First-principles data

At the PBEsol level, paraelectric LiTaO3 ([0001] axis strained uniaxially by +2%) shows an energy relative to the unstrained cell of 2.916 meV/atom and a uniaxial stress, positive in tension of 4.445 GPa.
According to PBEsol, Nb1 O4 Zr1 in P-4m2, No. 115 ((001) plane strained biaxially by +1.2%) has an energy relative to the unstrained cell of 5.377 meV/atom and a mean in-plane stress, positive in tension of 6.912 GPa.
According to LDA, Cd1 O6 Sn2 Zn1 in R3, No. 146 ([11-20] axis strained uniaxially by -1%) has an energy relative to the unstrained cell of 0.718 meV/atom and a uniaxial stress, positive in tension of -1.942 GPa.
At the PBE level, Al1 As2 Ga2 P1 in I-4m2, No. 119 (biaxially strained by +3% in the (001) plane, cell otherwise fixed) shows an energy relative to the unstrained cell of 17.94 meV/atom and a mean in-plane stress, positive in tension of 4.071 GPa.
At the GFN1-xTB (tight binding) level, Bi2 Se1 Te1 in P3m1, No. 156 ((0001) plane strained biaxially by +2%) shows an energy relative to the unstrained cell of 4.046 meV/atom and a mean in-plane stress, positive in tension of 1.145 GPa.
At the PBEsol level, Mg1 O4 Zn3 in Cm, No. 8 ([010], [100] shear strain component = +1.8%) shows an energy relative to the unstrained cell of 0.468 meV/atom and a shear stress of 0.708 GPa.
According to SevenNet-0 (machine-learned potential), a 2D form of Nb1 Pd1 S6 Ta1 (under an in-plane biaxial strain of +1%) has an energy relative to the unstrained cell of 1.829 meV/atom and a mean in-plane stress, positive in tension of 0.853 N/m.
At the PBE level, SnSi2O6 in C2 (+1.2% biaxial strain in the (010) plane) shows an energy relative to the unstrained cell of 0.914 meV/atom and a mean in-plane stress, positive in tension of 1.029 GPa.
At the rigid-ion Morse (force field) level, K2NiF4-type Sr2SnO4 in I4/mmm, No. 139 (biaxially strained by +1.6% in the (110) plane, cell otherwise fixed) shows an energy relative to the unstrained cell of 5.969 meV/atom and a mean in-plane stress, positive in tension of 3.809 GPa.
At the PBEsol level, Ga1 Sb3 Se1 Te5 in Imm2, No. 44 ([010] axis strained uniaxially by +1%) shows an energy relative to the unstrained cell of 1.309 meV/atom and a uniaxial stress, positive in tension of 1.267 GPa.
According to PET-OMAD-S (machine-learned potential), N2 Nb1 Ta1 in P-6, No. 174 ([0001] axis strained uniaxially by -4.5%) has an energy relative to the unstrained cell of 40.80 meV/atom and a uniaxial stress, positive in tension of -26.19 GPa.
According to PET-OMAD-S (machine-learned potential), Hf1 N3 Zr2 in P-3m1, No. 164 (+2.4% axial strain along [11-20] at fixed cross-section) has an energy relative to the unstrained cell of 8.317 meV/atom and a uniaxial stress, positive in tension of 9.275 GPa.
According to PBEsol, MgZnO2 in P4/mmm (-1.5% uniaxial strain along [110]) has an energy relative to the unstrained cell of 1.490 meV/atom and a uniaxial stress, positive in tension of -3.244 GPa.
At the PET-OMAD-S (machine-learned potential) level, Ag2 Br1 Cl3 Na2 in Pmm2, No. 25 ((001) plane strained biaxially by +0.8%) shows an energy relative to the unstrained cell of 0.464 meV/atom and a mean in-plane stress, positive in tension of 0.423 GPa.
According to MACE-MPA-0 (machine-learned potential), Ge1 Pt2 Si1 in Pmc21, No. 26 (biaxially strained by +1.5% in the (001) plane, cell otherwise fixed) has an energy relative to the unstrained cell of 7.424 meV/atom and a mean in-plane stress, positive in tension of 4.669 GPa.
At the PET-MAD-S 1.6 (machine-learned potential) level, t-ZrO2 ((001) plane strained biaxially by -3%) shows an energy relative to the unstrained cell of 37.15 meV/atom and a mean in-plane stress, positive in tension of -18.31 GPa.
At the PET-OMAD-S+D3(BJ) (machine-learned potential) level, Ba1 O6 Sr1 Ti1 Zr1 in Pmm2, No. 25 ([001] axis strained uniaxially by -0.8%) shows an energy relative to the unstrained cell of 0.574 meV/atom and a uniaxial stress, positive in tension of -1.885 GPa.
At the rev-vdW-DF2 level, Mo1 Te8 V2 W1 in Pmm2, No. 25 ((010) plane strained biaxially by -0.75%) shows an energy relative to the unstrained cell of 1.234 meV/atom and a mean in-plane stress, positive in tension of -1.055 GPa.
According to rev-vdW-DF2, I4 Zr1 in P-43m, No. 215 ((001) plane strained biaxially by +1%) has an energy relative to the unstrained cell of 0.332 meV/atom and a mean in-plane stress, positive in tension of 0.118 GPa.
At the PBE+D3(BJ) level, Ge2CO2 in I-4m2 (-3% biaxial strain in the (001) plane) shows an energy relative to the unstrained cell of 20.22 meV/atom and a mean in-plane stress, positive in tension of -8.989 GPa.
According to rigid-ion Morse (force field), rutile GeO2 ((110) plane strained biaxially by +0.75%) has an energy relative to the unstrained cell of 2.043 meV/atom and a mean in-plane stress, positive in tension of 4.595 GPa.
At the SevenNet-l3i5 (machine-learned potential) level, 2H-SiC ([11-20] axis strained uniaxially by -1%) shows an energy relative to the unstrained cell of 1.070 meV/atom and a uniaxial stress, positive in tension of -3.264 GPa.
According to PBEsol, Pb1 S2 Sn1 in Cm, No. 8 ((010) plane strained biaxially by -1.5%) has an energy relative to the unstrained cell of 4.096 meV/atom and a mean in-plane stress, positive in tension of -1.760 GPa.
According to PBEsol, Ca3 N4 Sr1 Zn2 in Amm2, No. 38 ((001) plane strained biaxially by -0.75%) has an energy relative to the unstrained cell of 1.043 meV/atom and a mean in-plane stress, positive in tension of -1.263 GPa.